{"compound": "GeSi2O6", "space_group": "C2", "method": "LAK", "conduction-band effective mass [m_e]": 0.49}